We ran mTASK on Ag2GeSSe2 [Cmc2_1, No. 36] and found that its calculated band gap is 1.1 eV.

When the (001) face of FeB-type ZrGe (8.1 Å film) is calculated with DFT-HSE06, the density of states within about 0.2 eV of the Fermi level is 0.427 states/eV per atom.

We ran DFT-PBEsol on the neutral Ta vacancy (V_Ta) (14-fold site) in Ta3Cu2 [I4/mmm, No. 139] (25-atom cell) and found that its density of states within about 0.4 eV of the Fermi level is 0.596 states/eV per atom.

When the (001) face of Ti2Rh3 [I4/mmm, No. 139] (14.9 Å film) is calculated with r2SCAN+rVV10, the work function is 4.3 eV.

We ran r2SCAN+rVV10 on the (001) surface of TiCu4 [Pnma] (12.8 Å film) and found that its surface energy is 2.4 J/m2.

We ran BEEF-vdW on a neutral Al-on-Sc antisite defect (Al_Sc) in MgSc2Al9 [P4/mmm, No. 123] (48-atom cell) and found that its density of states within about 0.4 eV of the Fermi level is 0.382 states/eV per atom.

We ran r2SCAN+D3(BJ) on a freestanding sheet of GaSnTe [R-3m, No. 166] (2 layers) and found that its work function is 4.4 eV.

We ran DFT-PBEsol on the (001) surface of SrNiO3 [Pnma] (8.0 Å film) and found that its net magnetic moment is 0.2 μB/atom.

We ran DFT-HSE06 on the (11-20) face of Eu2PBr [R-3m, No. 166] (8.4 Å film) and found that its largest spin moment on one atom is 6.935 μB.

We ran DFT-PBEsol on substitutional Au on the Pd site (Au_Pd) in potarite (PdHg) (5% Au) and found that its density of states within about 0.4 eV of the Fermi level is 0.299 states/eV per atom.

When a neutral Ga-on-Ir antisite defect (Ga_Ir) in IrZnGa4 [I4/mcm, No. 140] (24-atom cell, from the pure elements) is calculated with PET-OMat-S (machine-learned potential), the formation energy is 1.6 eV.

We ran DFT-HSE06 on the (010) surface of CuGa2AsSe2 [Cmc21] (3.4 Å film) and found that its mean distance to the nearest neighbour is 2.363 Å, its distance between the film's outermost nuclei is 2.347 Å and its shortest distance between two atoms is 2.338 Å.

We ran rev-vdW-DF2 on ordered AuN2Te0.5Se0.5 [P1, No. 1] and found that its formation energy is 0.0 eV/atom.

When the neutral La vacancy (V_La) (next to 4 Bi and 8 La) in La6SnBi [P4/mmm, No. 123] (32-atom cell) is calculated with DFT-r2SCAN, the mean outward shift of the defect site's first shell of neighbours is -0.092 Å and the largest shift of a host atom is 0.163 Å.

We ran DFT-r2SCAN on the (110) face of Cs2SrZn2Se4 [C2/m, No. 12] (12.2 Å film) and found that its electron affinity is 2.6 eV.

When substitutional Hg on the Zn site (Hg_Zn) in Cu6Zn [R-3, No. 148] (1 in 4) is calculated with DFT-HSE06, the density of states within about 0.4 eV of the Fermi level is 0.234 states/eV per atom.

We ran DFT-PBEsol on the neutral Sn vacancy (V_Sn) in AuSnAs [P1, No. 1] (36-atom cell, from the pure elements) (remark: doubtful) and found that its formation energy is 1.4 eV.

When the (001) face of FrVTe2 [C2/c, No. 15] (8.5 Å film) is calculated with DFT-r2SCAN, the surface energy is 0.4 J/m2.

We ran WC on a neutral Ni-on-In antisite defect (Ni_In) (next to 6 In, 2 Ni and 6 Rh) in Rh5NiIn6 [P2/m, No. 10] (24-atom cell) and found that its density of states within about 0.4 eV of the Fermi level is 0.560 states/eV per atom.

We ran PBEsol+DMFT on Cr6MnFe [P4/mmm, No. 123] and found that its largest lasting moment of a d shell in the paramagnet is 1.690 μB and its largest instantaneous moment of a d shell is 2.450 μB.

We ran optB88-vdW on ScAg5O9 [P1] (far pair) (remark: doubtful: it includes the strain energy of another functional's geometry) and found that its interaction energy of the pair (negative for attraction) is -0.126 eV.

We ran WC on the (110) face of ordered Hg0.5Zn0.5S0.5Se0.5 [P222_1, No. 17] (16.3 Å film) and found that its calculated band gap is 0.8 eV.

We ran DFT-PBEsol on HfRhZn2 [Cmm2, No. 35] and found that its volume is 15 Å³/atom.

When substitutional Ca on the Y site (Ca_Y) (5-fold site) in Y5Ir3 [Cc, No. 9] (1 in 20) is calculated with rev-vdW-DF2, the density of states within about 0.4 eV of the Fermi level is 0.670 states/eV per atom.